Calculated properties

## InGaZnO4 [P2/m], Li on Zn's site next to interstitial H, Ga and Zn ordered in rows, charge 0, C1 symmetry, local vibrational mode: the 2nd highest of 3, a bend or wag of H across its bond to O
HSE06 at r²SCAN's lattice results
harmonic vibrational frequency: 1242 cm-1

## (Ca, Zr) co-doped layered hexagonal Al0.75Sc0.25N with 2.08% Ca and 2.08% Zr on the cation sites, layers held flat, relaxed lattice parameters and positions (zero stress), one Al34Sc12ZrCaN48 SQS, no configurational averaging
r²SCAN+rVV10 results
remark: not checked against measurements
lattice parameter a: 3.417 Å
c-axis lattice parameter: 4.287 Å

## Al/P co-substituted Hf0.5Zr0.5O2 (monoclinic, P21/c) with cation fractions of 9.38% and 9.38%, respectively, relaxed lattice parameters and positions (zero stress), one Hf13Zr13Al3P3O64 SQS, no configurational averaging
PBEsol results
average clamped static dielectric constant: 19.3
smallest principal static relative permittivity, strain-clamped: 16.4
middle principal static relative permittivity at fixed strain: 19.8
maximum principal static dielectric constant, strain-clamped: 21.9

## Si(100)-(2×1), with one H on each dimer atom, butanal adsorbed, 1.18 nm² cell
transition-state theory on ωB97M-V//r²SCAN+rVV10 results
remark: not checked against measurements
log10(k_des/s⁻¹) for molecular desorption at 150 °C: 12.4

## adsorbed Mo(c-CCHCHCHCHCH)(C6H6) on Mo(321)
rev-vdW-DF2 results
remark: this method missed its lab check
formation energy E_f with respect to solid molybdenum and gaseous CH4 and H2: 8.95 eV

## adsorbed HfBr4 on a-Si2N2O with coverages of 1.7 nm⁻² NH2, 3.4 nm⁻² OH and 3.4 nm⁻² NH, undissociated, 0.85 molecules/nm²
rev-vdW-DF2//r²SCAN+rVV10 results
remark: not checked against measurements; one small patch, and a learned potential made the glass; the surface is metastable, as it has a lower form
adsorption energy (negative if bound): -1.40 eV

## amorphous SiO2 of ordinary density, built by bond switching, one Ar atom, at one cell's bottleneck, in a ring of 7 Si and 7 O atoms, centred 2.33 Å from the nearest atom of the undisturbed glass, closest contact Ar to O 2.62 Å
r²SCAN on r²SCAN+rVV10 geometries results
remark: the same calculation in r2SCAN+rVV10 missed its lab check on average over such films; the glass is a bond-switching model
permeation energy barrier ΔE_perm (top of the easiest pathway through the glass, with the free gas as zero): 1.17 eV
diffusion barrier (highest point on the lowest-barrier path through the glass, relative to the lowest-energy site): 1.14 eV

## SiF adsorbate layer on the Si termination of C49-TiSi2(021) (axis convention a < c < b), 1.36 nm² of surface per periodic cell
optB88-vdW//rev-vdW-DF2 results
remark: not checked against measurements; the surface itself rearranges
average formation energy ΔE_form per adsorbed species at 5.9 adsorbates/nm², with gaseous HF, SiH4 and H2 as references: -1.41 eV
average formation energy ΔE_form per adsorbed species at 7.4 adsorbates/nm², with gaseous HF, SiH4 and H2 as references: -1.36 eV
average formation energy ΔE_form per adsorbed species at 9.6 adsorbates/nm², with gaseous HF, SiH4 and H2 as references: -1.32 eV